DFT results

| Compound | Case | Theory | Remark | Result |
|---|---|---|---|---|
| Pca2_1 HfO₂ (111) slab in vacuum (2 cation layers) | polar c axis, 1×2 supercell, 1 O²⁻ added to the positive surface and as many removed from the negative surface per 90 Å² cell, surfaces labeled by the as-cut polarization | r2SCAN+rVV10 | not checked against measurements; the film left that phase as it relaxed, and what it became depends on the search | effective coordination number (ECN) in cation layer 1, counting from the positively polarised face 5.2; effective coordination number (ECN) in cation layer 2, counting from the positively polarised face 5.4 |
| a free-standing (011) film of 8 cation layers cut from polar orthorhombic (Pca21) ZrO2 | polar axis c, in-plane lattice relaxed, with areas as cut, with 1 × (OH⁻ added on the positive face and H⁺ added on the negative face) per 38 Å² cell | r2SCAN+rVV10 | not checked against measurements | effective coordination number (ECN) in cation layer 1, counting from the positively polarised face 5.6; effective coordination number (ECN) in cation layer 2, counting from the positively polarised face 6.5; effective coordination number (ECN) in cation layer 3, counting from the positively polarised face 6.8; effective coordination number (ECN) in cation layer 4, counting from the positively polarised face 6.7; effective coordination number (ECN) in cation layer 5, counting from the positively polarised face 6.7; effective coordination number (ECN) in cation layer 6, counting from the positively polarised face 6.7 |
| a free-standing (100) film of 4 cation layers cut from tetragonal (P42/nmc) Hf0.5Zr0.5O2 | indexed on a 3.6 × 3.6 × 5.2 Å cell, Hf and Zr in alternate planes, bare | r2SCAN+rVV10 | not checked against measurements; the film left that phase as it relaxed, and what it became depends on the search | effective coordination number in cation layer 1 from the surface, averaged over both faces 5.6; effective coordination number in cation layer 2 from the surface, averaged over both faces 6.45 |